Computed values

At the B3PW91 level, ordered Hf0.5Zr0.5Se1.75Te0.25 (Pm) (+1.5% axial strain in the [100] direction) shows a calculated bandgap energy of 0.9 eV.
At the HSE06 hybrid DFT level, Al3In3P2N3Sb (Pmm2) ((100)-plane biaxial strain: +1%) shows a calculated bandgap energy of 0.0 eV.
According to MGGAC, Ga3Al3N5Sb (Pmm2) has a calculated bandgap energy of 0.0 eV.
According to HSE06 hybrid DFT, Sn4TiSe8Te2 (P3m1) has a calculated bandgap energy of 0.0 eV.